First-principles data

CoBO3 [R-3c], vacancy on the O sublattice (V_O); r2SCAN with HSE06 band edges; transition level above valence band (+2/+1): 0.36 eV; transition level below conduction band (+2/+1): 2.90 eV; transition level above valence band (+1/0): 2.35 eV; transition level below conduction band (+1/0): 0.91 eV; transition level above valence band (0/-1): 2.37 eV; transition level below conduction band (0/-1): 0.90 eV
BaBr6Th [Pmma], antisite Ba on the Th sublattice; r2SCAN+rVV10 with HSE06 band edges (remark: further charges may be stable); zero phonon line (electron capture at charge -1): 2.88 eV; relaxation energy (electron capture at charge -1): 0.90 eV; mean phonon energy (electron capture at charge -1): 19 meV; lower bound on the Huang Rhys factor (electron capture at charge -1): 47.1; classical barrier to nonradiative capture (electron capture at charge -1): 1.10 eV; emission peak if radiative (electron capture at charge -1): 1.98 eV
ordered Ge0.5Si0.5S2 [I-4], H interstitial (H_i); DD-RSH-CAM; transition level above valence band (+1/-1): 2.86 eV; transition level below conduction band (+1/-1): 1.47 eV
trigonal selenium(10-10) slab [P3_121], Se termination above Se and Se, from the bulk band edges; HSE06 hybrid DFT; electron affinity: 3.91 eV [experiment: Se (P3121): electron affinity = 4.23 eV (298 K)]
Cd4BeSe5(110) slab [I-4], a half-occupied layer of Se termination above Cd, from the bulk band edges; r2SCAN+rVV10; ionization potential: 5.62 eV
Sr2SiTe2S2(10-4) slab [P2_1/m], Sr0.5Te0.5 (out of Sr2SiTe2S2) termination above a half-occupied layer of Sr2SiTe2S2, Sr1.5SiTe1.5S2 (out of Sr2SiTe2S2) and Sr2SiTe2S2, from the bulk band edges; r2SCAN+rVV10; ionization potential: 3.43 eV
GdMoO4Cl(100) slab [C2/m], O termination above Cl and Mo, from the bulk band edges; r2SCAN meta-GGA; ionization potential: 9.03 eV
Co2O(PO4) [I4_1/amd]; r2SCAN meta-GGA; net moment: 0.00 μB per atom
BiMgVO5(010) slab [P2_1/c], O termination above O; r2SCAN meta-GGA; surface energy: 0.73 J/m²
zircon (ZrSiO4), vacancy on the Si sublattice (V_Si); r2SCAN meta-GGA (remark: the host may rearrange around v_Si(-1); v_Si can rearrange into a lower defect); metastable transition level above valence band (-1/-2): 2.39 eV
bixbyite In2O3 [Ia-3], W on In's site, site 24d at 0.28 0 0.25; HSE06 hybrid DFT; zero phonon line (hole capture at charge +2): 2.23 eV; relaxation energy (hole capture at charge +2): 0.96 eV; mean phonon energy (hole capture at charge +2): 75 meV; lower bound on the Huang Rhys factor (hole capture at charge +2): 12.8; classical barrier to nonradiative capture (hole capture at charge +2): 0.42 eV; emission peak if radiative (hole capture at charge +2): 1.27 eV
BaZn2O3(010) slab [Immm], BaZn2O3 termination above BaZn2O3; r2SCAN meta-GGA; surface energy: 0.83 J/m²